Calculated properties

PBEsol+D3(BJ) predicts that ordered In₀.₅Ga₀.₅P₀.₅As₀.₅ in Pmm2 (SL with (m, n) = (1, 1)) has a CBM effective mass of 0.04 m₀.
DFT-r2SCAN predicts that Mg₂ZnCdHg₂Te₆ in Pmn2₁ (SL with (m, n) = (2, 2)) has a CBM effective mass of 0.10 m₀.
GFN1-xTB (tight binding) gives 2H-tungsten diselenide a CBM effective mass of 0.56 m₀.
DFT-PBE gives cesium thallium trichloride (CsTlCl₃) in Fm-3m a CBM effective mass of 0.33 m₀.
DFT-r2SCAN gives CsSnClBr₂ in Pmmm (remark: doubtful) a CBM effective mass of 0.98 m₀.
DFT-PBEsol predicts that ordered Sn₀.₅Ge₀.₅S in Cmc2₁ has a CBM effective mass of 0.30 m₀.
DFT (LDA) gives LiBiTiSnO6 in R3 (1 + 1 superlattice) a CBM effective mass of 0.83 m₀.
DFT-PBEsol gives ZB gallium arsenide a CBM effective mass of 0.03 m₀. In the lab, it shows an electron mass of 0.068 m_e (Γ valley).
LAK gives ordered Ga₀.₅Al₀.₅Sb₀.₅As₀.₅ in Pm (SL with (m, n) = (1, 1)) a CBM effective mass of 0.08 m₀.
GLLB-SC predicts that ordered Al₀.₅Ga₀.₅As in P3m1 (SL with (m, n) = (3, 3)) has a CBM effective mass of 0.12 m₀.
DFT-PBEsol gives GeSnO4 in P21/m a CBM effective mass of 0.23 m₀.
DFT-PBEsol predicts that B4AsPSb2 in R3m (1 + 1 superlattice) has a CBM effective mass of 0.32 m₀.